Simulation summary

Ru₂Sn in Pnma was studied in r²SCAN, where its formation energy equals 0.15 eV/atom.
Within r²SCAN, Ba₂Cd₂(PO₄)₂(SeO₃) in P2₁/c is found to have a net spin moment of 0.00 μB/atom.